Within DFT (PBEsol), GaAs/Ga3InAs3Sb (anion first, Al–P pairs, ε = −1.5% in Ga3InAs3Sb) is found to have a barrier strain magnitude of 2.30 %.

Within DFT (PBEsol), AlP on Ga3InAs4 at +1% strain, cation first is found to have a barrier strain magnitude of 6.48 %.

Within DFT (PBEsol), the cation-first junction between GaIn3As4 and underlying In2AsSb held at +0.5% strain is found to have a barrier strain magnitude of 5.92 %.

MgCdSe2 on InAs at +0.8% strain, cation first was studied in DFT (PBEsol), where its barrier strain magnitude equals 2.10 %.

GaP on Si at +1% strain, cation first was studied in DFT (PBEsol), where its barrier strain magnitude equals 0.926 %.

Within DFT (PBEsol), the cation-first junction between AlSb and underlying In2PAs held at −0.5% strain is found to have a barrier strain magnitude of 3.34 %.

Within DFT (PBEsol), GaInPSb on InAs at −0.5% strain, cation first is found to have a barrier strain magnitude of 1.17 %.

GaInAsSb on InAs at −1% strain, cation first was studied in DFT (PBEsol), where its barrier strain magnitude equals 1.12 %.

Within DFT (PBEsol), Ga3InPAs3 on Ga4As3Sb at −1% strain, anion first is found to have a barrier strain magnitude of 0.0562 %.

Within DFT (PBEsol), the cation-first junction between GaIn3P4 and underlying InAs held at +0% strain is found to have a barrier strain magnitude of 5.53 %.

In2PSb on InAs at +0.8% strain, cation first was studied in DFT (PBEsol), where its barrier strain magnitude equals 1.01 %.

the cation-first junction between AlGaAs2 and underlying GaAs held at +0% strain was studied in DFT (PBEsol), where its barrier strain magnitude equals 0.132 %.

AlGa3As2Sb2 strained by −1% and capped with Ga3InPAs3, anion layer first was studied in DFT (PBEsol), where its barrier strain magnitude equals 2.15 %.

the cation-first junction between In2PAs and underlying GaInAs2 held at +0% strain was studied in DFT (PBEsol), where its barrier strain magnitude equals 1.82 %.

Within DFT (PBEsol), the cation-first junction between Ga2In2P3As and underlying GaAs held at −1% strain is found to have a barrier strain magnitude of 1.90 %.

Within DFT (PBEsol), GaP strained by +1.4% and capped with Al3InP4, anion layer first is found to have a barrier strain magnitude of 1.04 %.

Within DFT (PBEsol), the cation-first junction between CdS and underlying Ga3InAs3Sb held at −1.5% strain is found to have a barrier strain magnitude of 0.578 %.

the cation-first junction between Al2AsSb and underlying Ge3Sn held at −1.2% strain was studied in DFT (PBEsol), where its barrier strain magnitude equals 1.62 %.

Within DFT (PBEsol), Si3Ge5 on GaAs at +0% strain, anion first is found to have a barrier strain magnitude of 1.35 %.

ZnTe on GaInAsSb at +0.25% strain, cation first was studied in DFT (PBEsol), where its barrier strain magnitude equals 0.721 %.

Within DFT (PBEsol), Al3InAs4 on Ge7Sn at −0.8% strain, cation first is found to have a barrier strain magnitude of 0.712 %.